First-principles data

PBE predicts that monoclinic Ga3Al4PAs6 (space group Cm, monoclinic) has a shortest As–neighbor distance in the first coordination shell of 2.471 angstrom and a longest As bond length in the first coordination shell of 2.498 angstrom.
r2SCAN gives monoclinic ordered InP0.2As0.8 (space group Cm, monoclinic) a shortest As–neighbor distance in the first coordination shell of 2.639 angstrom and a longest As bond length in the first coordination shell of 2.648 angstrom.
PBE+D3(BJ) predicts that monoclinic InTaAs2Cl2 (space group Pm, monoclinic) has a shortest As–neighbor distance in the first coordination shell of 2.468 angstrom and a longest As bond length in the first coordination shell of 2.667 angstrom.
LDA predicts that tetragonal LaAsO4 (space group I4_1/amd, tetragonal) (at 16 GPa) (remark: doubtful) has a shortest As–neighbor distance in the first coordination shell of 1.676 angstrom and a longest As bond length in the first coordination shell of 1.676 angstrom.